compound	space group	functional	splitting between the top valence band and the next same-spin band [eV]	separation of the valence-band edges of the two spin channels [eV]
BaLaF6	P-1	r2SCAN	0.01	0.05